Simulation summary

cubic sodium bismuthide, (110) surface, 16.1 Å thick
functional: SevenNet-l3i5+D3(BJ) (machine-learned potential)
E_surf: 0.40 J m-2